Compound & Space group & Functional & Formation energy per atom [eV per atom] \\
\hline
Al₄IrPd₂ & Cmmm & r²SCAN & -0.8 \\
As₂In₂O₇Sr & R32 & r²SCAN & -1.8 \\